We ran DFT (r2SCAN) on chromium solute at the Σ11[1-10](113) symmetrical tilt grain boundary in face-centered cubic rhodium (areal solute density 1/0.84 nm⁻²) (remark: not checked against measurements) and found that its free surface segregation energy E_seg (bulk Rh substitutional reference, as-cleaved solute site, exothermic negative) is 0.05 eV.